{"formula": "AlGa₃NP₃", "sg": "Pmm2, orthorhombic", "case": "aluminum-site indium, 1 in 4", "xc": "DFT-LDA", "remark": "doubtful: it includes the strain energy of another functional's geometry", "substitution energy E_sub [eV]": 1.2}
{"formula": "HfZn₂O₄", "sg": "C2/m, monoclinic", "case": "zinc-site gallium, 1 in 10", "xc": "SevenNet-0 (machine-learned potential)", "substitution energy E_sub [eV]": 0.1}
{"formula": "ZnSiSb2", "sg": "I-42d", "case": "P substituting for Sb, 1 in 32", "xc": "DFT (PBEsol)", "substitution energy E_sub [eV]": -0.4}
{"formula": "ordered Cd₀.₆₂₅Zn₀.₃₇₅S", "sg": "P3m1, trigonal", "case": "cadmium-site indium (site 2 of 5), 1 in 15", "xc": "r2SCAN+D3(BJ)+SOC", "substitution energy E_sub [eV]": 1.1}